First-principles data

Formula  Symmetry  Case  Method  Remark  Result
TiCrSb<sub>2</sub>  P-3m1, trigonal  -  DFT (PBE)  doubtful  calculated energy gap 0.00 eV
ZrSSe  -  2D sheet  PW91  -  ionization energy 5.95 eV
Y<sub>2</sub>CN<sub>3</sub>Br  Cmmm, orthorhombic  O at the N position (next to 1 C), x_O = 16.7%  DFT (PBE)  -  cell parameter a 9.381 Å; unit-cell edge length b 13.61 Å; cell length c 3.742 Å; mean dopant–nearest-neighbour distance 1.216 Å; lattice volume change on a per-atom basis 4.415 %
GdCuAl<sub>3</sub>  I4mm, tetragonal  (1 0 0) surface, 8.3 Å thin film  DFT (PBEsol)  -  WF 4.16 eV
ordered PbHf<sub>0.5</sub>Ti<sub>0.5</sub>O<sub>3</sub>  Pmm2, orthorhombic  Cl at the O position (next to 1 Hf and 1 Ti), x_Cl = 16.7%  DFT (PBE)  doubtful: the run may have ended in a false, metastable or unconverged electronic or spin state  M<sub>tot</sub> per cell 0.000 Bohr magnetons; highest spin moment of any atom 0.000 Bohr magnetons
InGa<sub>2</sub>Al<sub>3</sub>Sb<sub>6</sub>  Cm, monoclinic  -  TPSS  -  calculated energy gap 0.54 eV
Zn<sub>2</sub>CdHg<sub>3</sub>Te<sub>6</sub>  Cm, monoclinic  -  DFT (r2SCAN)  -  volume 33.0 Å³ per atom
Ru<sub>3</sub>Ga  P6<sub>3</sub>/mmc, hexagonal  (0001) surface, 8.6 Å thin film  DFT (PBE)  -  electronic density of states near the Fermi level (within about 0.2 eV) 1.367 states/eV per atom
Sn<sub>2</sub>SiGe<sub>3</sub>  P3m1, trigonal  -  DFT-LDA  -  electronic density of states near the Fermi level (within about 0.4 eV) 0.094 states/eV per atom
MgTiO<sub>3</sub>  C2/m, monoclinic  neutral O vacancy (4-fold site), vs. pure elements, 30 atoms/cell  SevenNet-l3i5 (machine-learned potential)  -  energy of formation 5.49 eV
IrNiGeSi  Pmm2, orthorhombic  (1 1 0) surface, 9.1 Å thin film  DFT-LDA  doubtful: it includes the strain energy of another functional's geometry  surface formation energy 1.30 J/m²
SrCu<sub>4</sub>As<sub>2</sub>  R-3m, rhombohedral  K at the Sr position, substitution level 1/4  DFT (r2SCAN)  -  cell parameter a 4.154 Å; cell length c 23.94 Å; ⟨d<sub>NN</sub>⟩ (dopant site, 14-fold coordination) 3.386 Å; lattice volume change on a per-atom basis 0.982 %